Calculated properties

B2GP-PLYP-D3(BJ)//ωB97X-D3(BJ) predicts that the gas-phase ion-pair formation e⁻ + TaMe4 → TaMe3⁺ + CH3⁻ + e⁻ (remark: not checked against measurements; a structure keeps a stray imaginary mode) has a 0 K thermochemical threshold energy of 9.21 eV.
DD-PBE0 on HSE06 geometries gives the (N_O + Sn_Ga) complex in monoclinic Ga1 In1 O4 Zn1 (space group P2/m) (Ga and Zn ordered in rows, charge +1, spin 1/2, on the O site with 2 Ga and 2 Zn at a mean 2.03 Å, about C1 symmetry, nucleus: Ga with 4 O at 1.86 to 2.23 Å and 1 N at 1.92 Å, 1.92 Å from the atom with the most spin) (remark: the isotropic part lacks core polarization) an A_iso(⁶⁹Ga) of -101 MHz and an axial hyperfine coupling constant b of ⁶⁹Ga (with A∥ = a + 2b) of -1.19 MHz.
HSE06+D3(BJ)//r2SCAN+rVV10 gives a 2-atom rhodium cluster on the bare (0001) face of β-Si3N4 (best structure from the search, no reaction with the substrate) (remark: the same calculation in r2SCAN+rVV10 missed its lab check; the surface is metastable, as it has a lower form) an energy per atom to break the cluster up completely into isolated adatoms on the surface of 0.07 eV, an adatom detachment energy (one atom, final state an isolated adatom) of 0.15 eV and an average binding energy per atom of the supported cluster, free-atom reference (positive = bound) of 4.69 eV.
r2SCAN predicts that hexagonal Al9 Ni2 Sr1 (space group P6/mmm) has a cell parameter a of 7.873 Å and a cell length c of 3.913 Å.
r2SCAN+rVV10 gives wurtzite AlN with 8.33% Sr and 8.33% Ti on the cation sublattice (cell and ions relaxed to zero stress, single Al40Sr4Ti4N48 SQS cell) an ε11^S (static, ⊥ c) of 9.39 and a c-axis static dielectric constant, strain-clamped of 12.02.
HSE06 predicts that a Ge dangling bond (backed by three Ge) near the interface of GeO2 on Ge(001) (1.5 Å into the Ge from interface 2) (remark: one site in one model; shallow levels aren't counted) has a q(EF = E_VBM), Ge of 0.00 e and a defect charge state with the Fermi level at the Ge conduction band edge of -1 e.
HSE06 (relaxed in HSE06) gives interstitial F in amorphous In-Ga oxide (In:Ga = 3:1) (at a site where it rests at charge -1 as a fluoride ion, with F bonded to In at 2.09 Å, In at 2.34 Å, In at 2.37 Å, Fermi level at the conduction band minimum, against ½F2) (remark: a learned potential made the glass; not checked against measurements; one site in one model; includes a lasting rearrangement of the glass) a defect formation energy E^f[X^q] for q = -1 of -2.90 eV.
HSE06 + Boltzmann transport with a constant relaxation time predicts that Zr5CSb3 (space group P63/mcm) (r2SCAN structure) (remark: the same calculation in r2SCAN missed its lab check on Hall coefficients for a constant mean free path) has a normal Hall coefficient at 295 K (low field along a, negative for n-type conduction) of -3.77 ×10⁻¹⁰ m³/C, an initial slope dρ_H/dB of the ordinary Hall resistivity at 295 K for B ∥ c (negative if electron-like) of -26.5 ×10⁻¹⁰ m³/C and an ordinary RH at 295 K (low-field limit, directional average, negative if electron-like) of -11.4 ×10⁻¹⁰ m³/C.
r2SCAN on r2SCAN+rVV10 geometries gives an Al atom (bonded to 3 C, and to O of the surface) of intact adsorbed AlEt3 on Si(100)-2×1 surface saturated with H–Si–Si–OH dimers, all oriented the same way within a row (adsorbed at an areal density of 0.85/nm²) a ground-state Bader charge of Al of 2.30 e, a final-state Bader charge of Al, including the core-hole charge of 2.37 e and a screening electrons gained by the adsorbate with the core hole (Bader count, which overstates charge transfer) of 0.14.
PBEsol on HSE06 geometries gives a Si dangling bond (backed by three Si) (charge 0; spin moment 1 μB; 0.8 Å into the Si from the Si/SiO2 interface at the channel's upper face; nearest its centre are Si at 0.0 Å, Si at 2.3 Å and Si at 2.3 Å) in a stack of HfO2/SiO2 on Si(001) (model 2) (remark: atoms' shifts narrowly missed their lab check; one small model of the interface) a defect-induced Si 2p core-level binding-energy shift without final-state effects, for an individual atom 0.0 Å from the defect centre of 0.17 eV, a defect-induced initial-state Si 2p binding-energy shift for one atom 2.3 Å from the defect center (lower-valued of 2 site types at that distance) of -0.03 eV, a defect-induced Si 2p core-level binding energy shift (initial-state approximation, mean of 2 atoms at 2.3 Å from the defect centre, higher-valued of 2 groups there) of 0.07 eV, a defect-induced O 1s core-level binding-energy shift without final-state effects, for an individual atom 3.0 Å from the defect centre of -0.01 eV, a change in Si 2p binding energy on introducing the defect (initial-state model, 2-atom average at 3.4 Å from the defect centre) of 0.04 eV and a defect-induced Si 2p core-level binding-energy shift without final-state effects, for an individual atom 3.8 Å from the defect centre of 0.00 eV.
optB88-vdW//rev-vdW-DF2 gives the reaction SiHCl2* → SiHCl* + Cl* on Mo(110) (remark: the same calculation in rev-vdW-DF2 missed its lab check; the saddle is mainly another motion than the bond's breaking) an energy barrier for the surface reaction from the adsorbed initial state of 0.01 eV.
rev-vdW-DF2 gives the reaction SiHN(CH3)2* → N(CH3)2* + SiH* on Si-terminated TiSi(210) (axes b < c < a) (remark: this method missed its lab check) an energy barrier for the surface reaction from the adsorbed initial state of 0.96 eV.